Computed values

We ran optB88-vdW//r²SCAN+rVV10 on bis(ethylcyclopentadienyl)ruthenium adsorbed on a full inhibitor layer of tris(dimethylamino)(methyl)silane (bound by SiMe(NMe2)3 + H* → SiC5H15N2* + C2H7N; 1.4 per nm²) on amorphous SiO2 with 4.1 OH per nm² (1.45 nm² cell) (remark: not checked against measurements; one patch of a glass that a learned potential made; the slab has a lower form) and found that its molecular ΔE_ads (negative for binding) is -1.17 eV.
We ran rev-vdW-DF2//r²SCAN+rVV10 on isopropoxodimethylaluminium adsorbed on a full inhibitor layer of aniline (bound by aniline → C6H6N* + ½ H2; 2.0 per nm²), less one molecule per cell, on bare W(110) (1.48 nm² cell) (remark: not checked against measurements) and found that its molecular ΔE_ads (negative for binding) is -2.30 eV.
When MoO2Cl2 adsorbed on a full inhibitor layer of butanoic acid (bound by nPrCOOH + NH2* → C4H7O2* + NH3; 4.3 per nm²) on a-Si₃N₄ slab terminated by NH₂ (4.3 nm⁻²) and NH (4.3 nm⁻²) (1.16 nm² supercell) is calculated with HSE06-D3(BJ)//r²SCAN+rVV10 (remark: not checked against measurements; one patch of a glass that a learned potential made; the slab has a lower form), the molecular ΔE_ads (negative for binding) is -1.13 eV.
When H2 adsorbed on a full inhibitor layer of butylphosphonic acid (bound by BuPO3H2 → PC4H10O3* + ½ H2; 5.7 per nm²) on bare ruthenium(0001) (1.57 nm² supercell) is calculated with r²SCAN+rVV10 (remark: this method missed its lab check on layers' densities and losses; includes a rearrangement of the surface), the molecular ΔE_ads (negative for binding) is -0.17 eV.